Computed values

Calculations on Si on In's site with added H near the interface of amorphous HfO2 on amorphous In2O3 (3.1 Å into the amorphous In2O3 from interface 1) with r²SCAN (remark: one site in one model; shallow levels aren't counted; includes a wider rearrangement of the stack) yield a stable charge state at the VBM of amorphous In2O3 of 4 e and a q(EF = E_CBM), a-In2O3 of 2 e. Calculations on monoclinic P21/c ZrO2 with 3.12% cation-site Sr doping and 1.56% of O sites vacant for charge compensation (in-plane cell vectors of the polar phase's (001) plane scaled by +2% biaxial strain, own orientation of lowest energy, one special quasi-random Zr31SrO63 cell) with r2SCAN+rVV10 yield an average transverse effective charge Z*T of Sr of 2.68 e, an average transverse effective charge Z*T of Zr of 5.27 e and an average transverse effective charge Z*T of O of -2.64 e. With r²SCAN, we obtain for an O atom (bonded to 3 In and 1 Zn; 3.17 Å from the defect) at an O vacancy holding one H (charge +1; as H on metal; the missing O was bonded to 3 In and 1 Zn; nearest metals In at 1.9 Å, In at 2.5 Å, In at 2.5 Å, Zn at 2.6 Å and In at 3.3 Å) in non-crystalline In–Ga–Zn oxide with [In]:[Ga]:[Zn] = 5:1:3 (remark: such values missed their lab check; a learned potential made the glass; includes a lasting rearrangement of the glass) a ¹⁷O quadrupolar coupling constant C_Q of 3.40 MHz and an EFG asymmetry parameter η of 0.11. With r²SCAN, we obtain for Cl on O's site in amorphous InGaZnO4 (at an O site originally bonded to In at 2.06 Å, Zn at 2.16 Å, In at 2.21 Å, In at 2.24 Å) (remark: a learned potential made the glass; not checked against measurements; one site in one model; includes a lasting rearrangement of the glass) a ΔE for filling V_O with ½Cl2 (q = 0 → +1, EF = E_CBM, negative if favorable) of -1.84 eV and a ΔE for filling V_O with ½Cl2 (q = +2 → +1, EF = E_CBM, negative if favorable) of -2.30 eV. With HSE06//r2SCAN+rVV10, we obtain for a rearranged form of fluorinated rutile TiO2(110), with terminal F and bridging F, after adsorbing 5.2 HF per nm² (1.15 nm² cell) (remark: a rebuilt layer, which a real surface needn't reach; sensitive to the slab's thickness) a change in vacuum level on surface modification, aligned to the potential in the slab interior of 0.01 eV. With PBEsol ΔSCF on r2SCAN geometries, we obtain for S on Si's site next to Sb on Si's site in diamond cubic Si in Fd-3m (charge +1, atom: Si with 1 S at 2.29 Å and 3 Si at 2.34 to 2.37 Å, 2.3 Å from the defect) (remark: such values missed their lab check; one k-point can split like atoms by about 0.3 eV; the frozen core may make Si's shifts 10 to 20% too large) a change in silicon 2p binding energy from its perfect-crystal value of 1.02 eV. With r2SCAN+rVV10 + transition-state theory with a kT/h prefactor, we obtain for an O vacancy near the interface of amorphous Al2O3 on amorphous InGaZn4O7 (6.7 Å into the amorphous InGaZn4O7 from interface 2, total charge 0, reaction: the O vacancy + H2 → 2 H on its cations) (remark: one path at one site in one model; the products have a lower arrangement; not checked against measurements) a log10 k_−1 (k_−1 in s⁻¹, reverse step, ZPE-corrected) at 125 °C of 3.1 and a log10 k_−1 (k_−1 in s⁻¹, reverse step, ZPE-corrected) at 400 °C of 7.3. Calculations on a C atom (bonded to 2 H and 2 C) of intact adsorbed EtCOOH on bare (010) surface of NiSi (space group Pnma, b < a and b < c) (at a coverage of 0.89/nm²) with r2SCAN on r2SCAN+rVV10 geometries (remark: the thin slab distorts; the surface is metastable, as it has a lower form; at best metastable, as a reacted form is lower; a bond of the surface opens) yield a ground-state q_Bader(C) of 0.01 e, a Bader charge on C in the core-hole state, including the charge of the hole of -1.07 e and an adsorbate Bader electron gain in the core-hole state (overstates charge transfer) of 0.40. With r2SCAN+rVV10, we obtain for a shorted capacitor of tetragonal (P4mm) PbTiO3 (001) between Pt(001) electrodes (17 cation planes thick, ending in PbO, fcc Pt strained to fit the film, abrupt single-domain model, with Ca in place of all the outermost cations at its top interface, polarized toward the top interface, planes counted from the interface that the polarization points away from) (remark: not checked against measurements) a layer-projected DOS at the Fermi energy, cation layer 1 of 0.12 per eV per cation, a layer-projected DOS at the Fermi energy, cation layer 2 of 0.041 per eV per cation, a layer-projected DOS at the Fermi energy, cation layer 3 of 0.0053 per eV per cation, a layer-projected DOS at the Fermi energy, cation layer 4 of 0.0027 per eV per cation, a layer-projected DOS at the Fermi energy, cation layer 5 of 0.00018 per eV per cation and a layer-projected DOS at the Fermi energy, cation layer 6 of 0.00017 per eV per cation. Calculations on the gas-phase DEA pathway from Te(CF3)Cl to the fragment anion CF3⁻ and its neutral counterpart TeCl with CCSD(T)//ωB97X-D3(BJ) (remark: not checked against measurements) yield an Eth (thermochemical, 0 K) of 0.31 eV. With r2SCAN+rVV10, we obtain for Li-Zr co-doped wurtzite GaN with 12.5% Li and 25% Zr on the cation sites (zero stress, one Ga30Zr12Li6N48 special quasirandom structure (SQS), single-domain) a clamped-ion contribution to the piezoelectric constant e33 of -0.80 C m⁻², an e33^int of 3.58 C m⁻² and a clamped-ion elastic constant C33 of 357 GPa. With HSE06 (partly with r2SCAN force constants) + T-matrix and Boltzmann transport, we obtain for an interstitial Fe atom in bixbyite diindium trioxide (defect charge +3, spin moment 5 μB, phonon-electron scattering not included) (remark: the same calculation in r2SCAN missed its lab check on dopants that give free carriers; the defect's scattering is probably a little low; leaves out scattering by the defect's spin or reorientation) a defect concentration at which κ_latt(300 K) is 10% below its defect-free value of 7e+18 cm^-3 and a defect concentration at which κ_latt(300 K) is 50% below its defect-free value of 1.3e+20 cm^-3.